We ran r2SCAN, from the optical spectrum on Nb6PdSn (Pm-3, #200) (wavelength: 633, thickness: 10) and found that its plasma energy of the free electrons is 3.51 eV. We ran r2SCAN, initial state alone on Rh2BeP2 (P4_2/nmc, #137) (element: Rh) and found that its mean initial-state estimate of the Rh 3d5/2 binding energy is 307.36 eV and its range of the initial-state estimates of Rh 3d5/2 over the sites is 0.00 eV. When MgSiP2 (P-4m2, #115) is calculated with HSE06, the computed band gap is 1.49 eV. In the lab, MgSiP2 (chalcopyrite, I-42d) shows a band gap of 2.03 eV (298 K, pseudodirect, E perpendicular to c, photoconductivity). We ran r2SCAN on PtGeSb (P2_1/c, #14) and found that its net moment is 0.00 μB/atom. We ran r2SCAN+rVV10 on CsGeBr2Cl (Cmc2_1, #36) and found that its density is 3.90 g/cm³, its energy above competing phases is 28 meV/atom and its cohesive energy is 3.16 eV/atom. When BaCa7Br8F8 (P4mm, #99) is calculated with r2SCAN, the electronic permittivity by r2SCAN is 3.14. We ran r2SCAN+rVV10 on Lu2Ni2Pb (I41/amd) and found that its energy of formation is -0.52 eV/atom. When CsLuZnSe3 (Cmcm, #63) is calculated with r2SCAN, the mean electron mass is 0.55 m_e.